First-principles data

## glassy InGaZnO4, O atom (neighbours Zn at 1.92 Å (which has 4 O), Zn at 2.03 Å (4 O), In at 2.17 Å (6 O), In at 2.23 Å (6 O); 2.58 Å from the defect) at an O vacancy holding one H (charge +1; as H on metal; the missing O was bonded to 1 Ga and 2 Zn; nearest metals Ga at 1.7 Å, Zn at 2.2 Å, Zn at 2.3 Å, Ga at 3.2 Å and Ga at 3.4 Å)
LAK on r²SCAN geometries results
remark: such values missed their lab check; a learned potential made the glass
quadrupole coupling C_Q of ¹⁷O: 2.32 MHz
field-gradient asymmetry η: 0.22

## α-quartz SiO2 in No. 154, boron–nitrogen complex (BSi–NO), charge +1, spin 1/2, about C1 symmetry, nucleus: O with 2 Si at 1.59 to 1.62 Å, 3.57 Å from the atom with the most spin
HSE06 results
isotropic ¹⁷O hyperfine coupling a: -2.23 MHz
axial ¹⁷O hyperfine coupling b (A∥ = a + 2b): -3.15 MHz
quadrupole coupling eQVzz/h of ¹⁷O: -5.31 MHz
field-gradient asymmetry η: 0.33
net spin on the atom (in its Voronoi cell): 0.015 electrons
net p spin on the atom (in its PAW sphere): 0.014 electrons